First-principles data

formula, space group, case, method, result
InAl3As4, P-43m, "interstitial O, an ordered alloy", HSE06, "distance from the O atom to its nearest neighbour, Al (charge 0) 1.70 Å; distance from the O atom to its nearest neighbour, Al (charge -2) 1.86 Å"
cubic Al8As7Sb, F-43m, "point defect O_{i}, ordered phase of the alloy", r2SCAN, "distance from the O atom to its nearest neighbour, Al (charge +1) 1.81 Å; distance from the O atom to its nearest neighbour, Al (charge -1) 1.92 Å; distance from the O atom to its nearest neighbour, Al (charge -2) 1.96 Å"